isolated Pt adatom on clean m-HfO2(-111) by r²SCAN+rVV10 (remark: the adatom is metastable, as it's lower once it enters or rearranges the surface) => shortest adatom–O bond length at the global-minimum site 2.03 Å, adatom height at the lowest-energy site, relative to the outermost atom of the clean surface 0.14 Å, Bader charge at the most stable site -0.05 e, unsigned Hirshfeld spin moment of the adatom in its ground-state adsorption site 0.00 μB
isolated Co adatom on Cu(100) covered with 0.25 ML of O by r²SCAN+rVV10 (remark: the added element's arrangement is assumed) => nearest-neighbour distance to O at the saddle point for the most facile hop 1.85 Å, adatom z coordinate at the saddle point of the easiest hop, with the clean surface's topmost atom at z = 0 0.89 Å, atoms-in-molecules (AIM) charge at the saddle point of the minimum-barrier hop 0.56 e, magnitude of the adatom's Hirshfeld spin moment at the transition state of the lowest-barrier hop 2.16 μB